r²SCAN predicts that V2RhPd2 (I4/mmm, No. 139) (remark: metallic, and in good metals electrons carry most of the heat) has a B/G of 2.24, a longitudinal acoustic velocity of 5.59 km s⁻¹, a shear sound velocity of 2.96 km s⁻¹, an average sound velocity of 3.31 km s⁻¹, a Debye temperature TD of 409 K and a κL,min of 1.1 W m-1 K-1.